Simulation summary

At the DFT-PBE level, the point defect Pd<sub>Ni</sub> in Ni (on 1 of 27 sublattice sites) shows a density of electronic states g(E) within roughly 0.4 eV on either side of the Fermi level of 1.532 states/eV per atom, a DOS spin polarization near E<sub>F</sub> of -68.95 %, a total spin moment per cell of 17.25 μB and a maximum local spin moment of 0.671 μB. At the DFT-PBE level, a (0001)-oriented corundum-type Ti<sub>2</sub>O<sub>3</sub> surface (space group R-3c) (7.0 Å slab) shows a WF of 3.2 eV. Experiment gives Ti2O3 (R-3c) a work function of 3.9 eV (single crystal, (10-12) face, UHV cleaved). According to DFT-PBEsol, a (110)-oriented Ge<sub>2</sub>N<sub>2</sub>O surface (space group Cmc2<sub>1</sub>) (4.9 Å slab) has a calculated lowest direct bandgap of 2.168 eV. At the PET-MAD-S 1.6 (machine-learned potential) level, Ba2CaF6 (space group P-3m1) shows a B<sub>0</sub> of 65 GPa. According to DFT (LDA), the point defect Li<sub>i</sub><sup>0</sup> in InSb (in the antimony-rich limit, using a cell of 32 atoms) (remark: doubtful: it includes the strain energy of another functional's geometry) has an E<sub>f</sub> of -0.8 eV. According to HSE06@PBE, the (11-20) surface of Cd2SSe (space group R3m) (8.4 Å film) has a calculated band gap of 2.4 eV. According to DFT-PBE, ZrTiSi2 (space group Pmn21) has a density of electronic states g(E) within roughly 0.2 eV on either side of the Fermi level of 0.295 states/eV per atom. According to PBE+D3(BJ), an isolated sheet of In<sub>2</sub>Te<sub>5</sub> (space group Cmc2<sub>1</sub>) (2-layer-thick film) has a VBM depth below vacuum of 4.9 eV. According to HSE06@PBE, an isolated sheet of HfO<sub>2</sub> (space group P-3m1) (2-layer-thick film) has a conduction band minimum below the vacuum level of 2.5 eV. Experimentally, HfO2 (phase not stated) has an electron affinity of 2.7 eV. According to DFT-PBEsol, the point defect Zn<sub>In</sub> (next to 3 As and 1 P) in GaInPAs (space group P3m1) (on 1 of 8 sublattice sites) has a cell parameter a of 4.015 Å, a unit cell dimension c of 13.46 Å, a mean distance between the dopant and its 4 nearest neighbours of 2.395 Å and a volume change per atom of -2.274 %. At the PW91 level, ordered TlBr<sub>0.25</sub>Cl<sub>0.75</sub> (space group Pm-3m) shows a heat of formation of -1.2 eV atom⁻¹. At the WC level, the point defect Al<sub>Sb</sub><sup>0</sup> (site 1 of 4) in Al<sub>3</sub>AsSb<sub>2</sub> (space group P3m1) (48-atom supercell, elemental reference states) (remark: doubtful: it includes the strain energy of another functional's geometry) shows an E<sub>f</sub> of 2.1 eV. At the DFT-PBEsol level, the point defect S<sub>Br</sub> in a sheet of ZrNBr (25% S doping) (remark: doubtful) shows a WF of 6.0 eV. According to DFT-PBEsol, HfGeZrTiO<sub>8</sub> (space group P2) has a crystallographic density D<sub>x</sub> of 5.753 g/cm3, an average nearest-neighbor distance of 1.928 Å, a cell parameter a of 5.427 Å, a b-axis length of 5.445 Å, a unit cell dimension c of 5.724 Å and a cell angle beta (conventional cell) of 117.8 deg. According to DFT-PBE, an isolated sheet of Ga<sub>5</sub>AlSe<sub>3</sub>S<sub>3</sub> (remark: doubtful) has a conduction band minimum below the vacuum level of 3.6 eV. According to DFT-PBE, a (11-20)-oriented Zn<sub>3</sub>MgS<sub>2</sub>Se<sub>2</sub> surface (space group P3m1) (10.0 Å slab) has an average nearest-neighbor distance of 2.383 Å, an extent of the slab's atomic coordinates along the surface normal of 8.817 Å and a closest atom–atom distance of 2.264 Å.